Simulation summary

trigonal RbGaSbH (P3m1, no. 156) was studied in DFT-HSE06, where its calculated direct gap E_g^dir equals 1.44 eV, its calculated electronic band gap E_g with SOC included equals 1.23 eV and its calculated SOC-corrected minimum direct gap equals 1.23 eV.
monoclinic Rb2TbErTe4 (P2/m, no. 10) was studied in r2SCAN+rVV10, where its average partial charge on rubidium by Bader partitioning equals 0.77 e, its average partial charge on terbium by Bader partitioning equals 1.79 e, its average partial charge on erbium by Bader partitioning equals 1.81 e and its average partial charge on tellurium by Bader partitioning equals -1.29 e.
Within DFT-r2SCAN, tetragonal Hf6ZnIn (P4/mmm, no. 123) is found to have a density of electronic states at ε_F of 0.82 per eV per atom.
orthorhombic MgScTiS4 (Imma, no. 74) was studied in DFT-r2SCAN, where its atomic volume equals 20.8 A^3/atom.
K3Pu(PO4)2 (P21/m) was studied in r2SCAN shifted to the HSE06 gap, where its absorption threshold for vertical transitions at α = 1 μm⁻¹ equals 3.70 eV, its calculated absorption onset relative to the band gap equals 0.06 eV, its absorption threshold for vertical transitions at α = 10 μm⁻¹ equals 6.59 eV, its 589 nm absorption coefficient due to k-conserving transitions equals 0.00 per μm and its ideal solar cell efficiency for a 0.5 μm thick absorber with direct absorption only equals 0.4 %.
Within r2SCAN+rVV10, triclinic C13H9AuCl3N (P-1, no. 2) is found to have an energy spacing of the two uppermost valence bands of 0.00 eV.
Within DFT-HSE06, trigonal LiSrIrF6 (P312, no. 149) is found to have a calculated bandgap of 4.77 eV.
tetragonal CuHg2AlSe4 (I-4, no. 82) was studied in r2SCAN+rVV10, where its abs(C_Q) for Al equals 0.918 MHz, its max. NQR freq. (Al) equals 0.275 MHz, its zz component of the Se electric-field-gradient tensor in its principal axis system equals -8.25 ×10²¹ V/m² and its Se-site field-gradient asymmetry parameter equals 0.18.